Compound & Symmetry & Theory & Remark & Mixing energy relative to CdSn$_{2}$I$_{6}$ and CdSn$_{2}$Br$_{6}$ in the C2/m structure [meV atom⁻¹] \\
\hline
Sn$_{2}$CdIBr$_{5}$ & Cm, #8 & HSE06 & doubtful: it includes the strain energy of another functional's geometry & 9.681 \\